| crystal | symmetry | system | functional | remark | energy of adsorption of CO from the D4-corrected HSE06 hybrid functional [eV] |
|---|---|---|---|---|---|
| Ni$_6$Pd$_5$Ge$_6$ | Cmm2 | (001) slab | the study of adsorption in HSE06+D4 (starting from r²SCAN's structures) | on one of two sides that nearly tie | -1.02 |
| Sr$_3$Sc$_2$O$_6$ | I4/mmm | (101) slab, slab: large | the study of adsorption in HSE06+D4 (starting from r²SCAN's structures) | - | -0.97 |
| BeAl$_2$SiAs$_4$ | I$\bar{4}$ | (100) slab, slab: large | the study of adsorption in HSE06+D4 (starting from r²SCAN's structures) | - | -1.15 |
| PdCu$_{47}$Ge$_6$ | P1 | (001) slab | the study of adsorption in HSE06+D4 (starting from r²SCAN's structures) | - | -1.11 |
| Ag$_5$F | P$\bar{3}$m1 | (0001) slab | the study of adsorption in HSE06+D4 (starting from r²SCAN's structures) | - | -0.67 |
| Sr3GeI2 | C2/m | (001) surface, slab: large | the study of adsorption in HSE06+D4 (starting from r²SCAN+rVV10's structures) | - | -0.71 |
| AgBi$_2$CuCl$_8$ | P2/c | (010) slab, slab: large | the study of adsorption in HSE06+D4 (starting from r²SCAN's structures) | - | -0.43 |